Computed values

r2SCAN meta-GGA gives CaLa2Ni4Ga2(001) surface (C2/m) (8.0 Å thick film) a work function of 2.50 eV.
r2SCAN meta-GGA predicts that V_Al^0 (4-fold site) in La2Zn5Al3 (P-4m2) (supercell size: 40 atoms) has a density of states N(E) averaged over approximately E_F ± 0.4 eV of 0.468 states/eV per atom.